Calculated properties

When a K_Sr center in intermetallic SrY2Al9 (space group R-3m) (1 in 4) is calculated with SevenNet-0 (machine-learned potential), the ΔE_sub is 1.39 eV.
When a Co_Ni center (site 2 of 3) in intermetallic Ti4RuNi3 (space group P4/mmm) (1 in 12) is calculated with r²SCAN (remark: doubtful), the degree of spin polarisation around EF is -0.38 %, the total spin magnetic moment of the cell is 3.01 Bohr magnetons and the largest single-site spin moment (m_max) is 1.490 Bohr magnetons.
When Fr6H2BrF3 (space group Cm) is calculated with HSE, the conduction-band effective mass is 0.42 mₑ.
We ran LDA on intermetallic HfRe2 (space group P63/mmc) and found that its calculated band gap is 0.00 eV. When it is measured, the band gap is 0 eV (C14, a metal, no gap).
We ran rev-vdW-DF2 on Ir substituting for Rh in Hf3Rh2Co (space group P4/mmm) (12.5% Ir) and found that its average DOS within approximately ±0.4 eV of the Fermi level is 0.904 states/eV per atom, its degree of spin polarisation around EF is -2.92 % and its largest single-site spin moment (m_max) is 0.448 Bohr magnetons.
We ran r²SCAN on a neutral V_Au center (next to 6 Sb) in Au4GeSb3 (space group Pm-3m) (32-atom cell) and found that its mean radial displacement of the defect's first coordination shell (positive outward) is 0.126 Å and its greatest distance moved by any host atom is 0.126 Å.
When CuBiO3 (space group P21/c) is calculated with GGA-PBEsol, the hole conductivity effective mass (directional harmonic mean) is 1.433 mₑ, the polycrystalline shear modulus in the Voigt-Reuss-Hill approximation is 30.11 GPa, the Young's modulus E in the Hill approximation is 72.63 GPa, the Poisson's ratio (Voigt–Reuss–Hill average) is 0.206 and the vL (polycrystal) is 3.203 km s⁻¹.
When a neutral Al vacancy (3-fold site) in GdAl3C3 (space group P63/mmc) (42-atom cell, from the pure elements) is calculated with GGA-PBEsol, the energy of formation is 5.86 eV.
When a N_S center (3-fold site) in MgTi4S8 (magnesium titanium sulfide) (space group R-3m) (1 in 32) is calculated with HSE, the average DOS within approximately ±0.4 eV of the Fermi level is 0.307 states/eV per atom.
When the (10-11) surface of Li6UO6 (space group R-3m) (10.3 Å film) is calculated with HSE, the CBM depth below vacuum is 1.57 eV.
We ran HISS on the (100) facet of intermetallic Mn2Zn5 (space group C2/c) (11.7 Å film) (remark: not the ground state) and found that its calculated band gap is 0.00 eV.
We ran GGA-PBEsol on Fe2Mn4GeSi (space group P-4m2) (remark: doubtful) and found that its cell parameter a is 3.944 Å and its length of lattice vector c is 5.590 Å.
We ran r²SCAN on Ti2HgBr4 (titanium mercury bromide) (space group C2/m) and found that its volume per atom is 29.5 Å^3/atom.
We ran GGA-PBEsol on SrMgZn2Ge2 (strontium magnesium zinc germanide) (space group P-3m1) and found that its lowest zone-center optical phonon frequency (negative if imaginary) is 39.53 1/cm.
We ran GGA-PBEsol on a neutral Ti_V center (site 2 of 2) in Ti2V2CrC5 (titanium vanadium chromium carbide) (space group R3m) (40-atom cell) (remark: doubtful: the cells may differ in a second way, such as a distortion that only some of them made, so their differences needn't come from the stated change) and found that its average DOS within approximately ±0.4 eV of the Fermi level is 0.425 states/eV per atom, its degree of spin polarisation around EF is 3.68 %, its total spin magnetic moment of the cell is 0.724 Bohr magnetons and its largest single-site spin moment (m_max) is 0.619 Bohr magnetons.
We ran HSE on a Sb_Si center in Sc5Si2Bi (space group Fmmm) (1 in 8) and found that its average DOS within approximately ±0.4 eV of the Fermi level is 0.817 states/eV per atom.
When Li2Sb (lithium antimonide) (space group P31c) is calculated with r²SCAN, the cell parameter a is 7.934 Å and the length of lattice vector c is 6.551 Å.
When intermetallic Zr3NbCo8 (space group R3m) is calculated with HSE, the average DOS within approximately ±0.4 eV of the Fermi level is 0.833 states/eV per atom.
When a neutral Ar_i center in HfTiI6 (hafnium titanium iodide) (space group P-31m) (24-atom cell, from the pure elements) is calculated with rVV10 (remark: doubtful), the energy of formation is 1.48 eV.
When the (11-20) facet of Zr2AlC (zirconium aluminum carbide) (space group R-3m) (8.2 Å film) is calculated with HSE (remark: doubtful: it includes the strain energy of another functional's geometry), the specific surface energy is 2.32 J m⁻².
We ran r²SCAN on the (100) facet of intermetallic Sc2Pt5Zn (space group Pbam) (8.3 Å film) and found that its average DOS within approximately ±0.2 eV of the Fermi level is 0.351 states/eV per atom.
We ran optB88-vdW on the (101) surface of SrRuGa (space group P4/nmm) (7.5 Å film) (remark: doubtful: it includes the strain energy of another functional's geometry) and found that its specific surface energy is 1.07 J m⁻².
When the (100) facet of intermetallic Mg7InSn2 (space group I4/mmm) (9.6 Å film) is calculated with GGA-PBEsol, the calculated band gap is 0.00 eV.
When the (001) facet of intermetallic Ta3WMo8 (space group Immm) (14.3 Å film) is calculated with r²SCAN, the work function Φ is 4.06 eV.